Computed values

crystal	case	functional	remark	result
surface reaction RuF_ad → Ru_ad + F_ad on Si/Ru(0001) (Si precoverage 15.7 atoms nm⁻²)	supercell area of 1.02 nm²	rev-vdW-DF2	the barrier may be too high, as the path starts above the reactants' lowest state; the saddle has no imaginary mode on a rigid slab; the layer is metastable; an earlier saddle may be higher	d(Ru–F) at the transition state for the bond being cleaved 2.72 angstrom; transition-state net Bader charge of the adsorbate -1.76 e; ΔE_ZPE‡ for the forward reaction -0.01 eV
Ru6 cluster adsorbed on clean RuAl(110)	adsorbed without reacting with the surface	PBEsol	the same calculation in r2SCAN+rVV10 missed its lab check; a larger cell may hold a lower, longer shape	energy of the heaped or upright form less the flat-lying form 0.87 eV